Q: What does r2SCAN+rVV10 give for KCuPaSe₃ in Cmcm, orthorhombic?
A: The n-type DOS effective mass is 8.5 m0, the CB effective density of states at 300 K is 6.2e+20 cm⁻³, the ΔE to next CB (same spin) is 0.00 eV, the hole DOS effective mass is 24 m0, the valence band effective density of states Nv at 300 K is 2.9e+21 cm⁻³ and the splitting between the top valence band and the next same-spin band is 0.00 eV.